Calculated properties

a Si dangling bond (backed by three N) with added SH near the interface of Si3N4 on the polar faces of GaN, 1.0 Å into the amorphous Si3N4 from interface 2, the N face, (000-1), of GaN against Si3N4 by HSE (remark: one site in one model; one charge is only metastable; the glass itself may hold the carrier; a lower structure may be missing; the passivant also bonds to other atoms; the passivant doesn't stay bonded at the defect; the defect moves or rebonds away from this site; a nearby site is lower; a lower state of another sort isn't counted; this method missed its lab check) -> thermodynamic charge transition level ε(+2/+1) referenced to the GaN valence band maximum 3.89 eV